Simulation summary

| formula | space group | case | functional | remark | result |
|---|---|---|---|---|---|
| Cu2CdSiSe4 | Pmn21 | P on Si's site | r2SCAN with HSE06 band edges | - | unpaired electrons (charge +1) 0.00; unpaired electrons (charge 0) 1; unpaired electrons (charge -1) 0.00 |
| double perovskite CuSr₂TeO₆ | - | (1 0 0) face, top layer 2 O, then Sr₂CuTeO₂ | r²SCAN | - | moment within spheres of topmost atoms (Cu) 0.47 μB |
| Ba3P3N7 | P2/c | (100) surface, ending in half a plane of Ba over N, from the bulk band edges | HSE06 | - | electron affinity -0.76 eV |
| Gd₂SiCl₂ | P3̄m1, no. 164 | - | r2SCAN+rVV10 | - | exfoliation energy 13.7 meV/Å²; exfoliation energy 40 meV/atom; layer ionisation energy 4.55 eV; layer electron affinity 4.32 eV; layer thickness between outermost nuclei 6.43 Å |
| CrInO₄F | C2/m, no. 12 | (2 0 1̄) face, top layer O, then F, from the bulk band edges | HSE06 | - | electron affinity 5.35 eV |
| La2CuAuAl6 | P4mm | (100) surface, ending in LaCuAl3 over LaAuAl3 | r²SCAN | - | work function 3.96 eV |
| rubidium gold bromide (RbAuBr₄) | P2₁/c, no. 14 | Br self-interstitial (Brᵢ), μ_i fixed by the host's decomposition phases | r2SCAN+rVV10 with HSE06 band edges | - | formation energy with Fermi level in mid gap 1.49 eV |
| Sc₂C₃N₆ | R3̄c, no. 167 | Zn substituting for Sc (Zn_Sc) | r2SCAN with HSE06 band edges | further charges may be stable | zero phonon line (electron capture at charge 0) 3.66 eV; relaxation energy (electron capture at charge 0) 0.77 eV; mean phonon energy (electron capture at charge 0) 62 meV; lower bound on the Huang Rhys factor (electron capture at charge 0) 12.5; classical barrier to nonradiative capture (electron capture at charge 0) 2.70 eV; emission peak if radiative (electron capture at charge 0) 2.88 eV |